DFT results

We ran transition-state theory on HSE06-D3(BJ)//r²SCAN+rVV10 on the reaction O-[C6H15Si]* + MoCl5 → O-MoCl4* + [C6H15Si]Cl at a full inhibitor layer of butyl(dimethylamino)dimethylsilane (bound by SiMe2(nBu)(NMe2) + H* → SiC6H15* + C2H7N; 2.7 per nm²) on amorphous Al2O3 with 7.2 OH per nm² (1.11 nm² cell, gas at 10 Pa) (remark: not checked against measurements; an unconfirmed saddle; one patch of a glass that a learned potential made; the slab has a lower form; with estimated vibrations) and found that its Arrhenius Ea of the reaction from the adsorbed state at 400 °C is 1.74 eV, its log10 of the first-order rate constant for reaction of the adsorbed species, in s⁻¹, at 400 °C is -2.7, its log10 of the reverse rate constant in s⁻¹ at 400 °C is 2.3 and its lg of the reactive collision probability at the surface at 400 °C is -15.0.
We ran r²SCAN on an In atom (neighbours O at 2.09, 2.12, 2.17, 2.22 and 2.31 Å; nearest metal Ga at 3.18 Å; 4.7 Å from the defect) at an O vacancy (charge +1; the missing O was bonded to 3 Ga; nearest metals Ga at 2.0 Å, Ga at 2.1 Å, Ga at 2.4 Å, Ga at 2.8 Å and Ga at 3.3 Å) in a-In-Ga-O (cation ratio In:Ga = 1:2) (remark: not checked against measurements; a learned potential made the glass; this method's Ga and In couplings were 30 to 70% too small in two measured radicals; the isotropic part lacks core polarization; this form is never the stable one in HSE06) and found that its ¹¹⁵In isotropic hyperfine coupling constant is 137 MHz, its ¹¹⁵In HFCC (smallest-magnitude principal component) is 136 MHz, its principal ¹¹⁵In hyperfine coupling constant of intermediate magnitude is 136 MHz and its ¹¹⁵In hyperfine coupling tensor principal component (largest in magnitude) is 141 MHz.
When Sc-terminated ScSi(010) with one Si atom 0.4 Å below the surface replaced by W (axes c < a < b) is calculated with BEEF-vdW on rescaled rev-vdW-DF2 geometries (remark: the same calculation in rev-vdW-DF2 missed its lab check on pure metals; reference state: run without spin, though it may be magnetic), the energy change on moving the impurity to this site from an equivalent site 5.4 Å below the surface is -0.12 eV.
When the aqueous oxidation of the Ge-H bond of GeH(GeH3)2-H (a cluster model of germanium) by peracetic acid (3 further explicit waters, etchant at 1 mol/L, one-step oxidation) is calculated with ωB97M-V/SMD//B3LYP-D4 (remark: this method missed its lab check), the Gibbs free energy of the reactant complex relative to the separated reactants at 25 °C is 19.5 kJ mol⁻¹ and the relative free energy of the product complex (PC) at 25 °C, with the sum of the isolated reactants set to zero is -339.3 kJ mol⁻¹.
When an O atom (bonded to 4 In; 2.96 Å from the defect) at an O vacancy holding two H (charge 0; as two H on metals; the missing O was bonded to 4 In; nearest metals In at 2.1 Å, In at 2.2 Å, In at 2.3 Å, In at 2.3 Å and In at 3.4 Å) in amorphous 10:1:1 indium-gallium-zinc oxide is calculated with r²SCAN (remark: not checked against measurements; a learned potential made the glass; with the core hole its sign may differ), the initial-state O 1s core-level shift (CLS) from the mean O binding energy in the defect-free film is 0.25 eV and the O 1s BE shift (initial state only, same atom, defective minus pristine) is -0.01 eV.
We ran RPBE//r²SCAN+rVV10 on the etch step (*Si)GeI3 + H(g) → *Si• + GeHI3(g) (H• breaking the last Ge-Si back bond, from the Ge side) on Si(111), with one H on each top Si atom (1.15 nm² cell) (remark: r2SCAN+rVV10 missed its lab check on barriers; its electronic state is in doubt; semilocal DFT tends to lower or remove radicals' barriers) and found that its reverse reaction barrier with the products still adsorbed is 1.46 eV and its overall energy barrier, desorption included (largest energy rise from any state to any later state) is 0.28 eV.
We ran B2GP-PLYP-D3(BJ)//ωB97X-D3(BJ) on the gas-phase ion-pair formation e⁻ + SnMe2Et → SnMe2⁻ + C2H5⁺ + e⁻ (remark: not checked against measurements) and found that its 0 K thermochemical limit for the reaction is 8.80 eV.
We ran RPBE on rescaled r²SCAN geometries on a free-standing [2-1-10] nanowire (d = 0.63 nm) of Os in P6_3/mmc, No. 194 (6-atom repeat unit) and found that its largest atomic moment, m_max is 0.00 μ_B.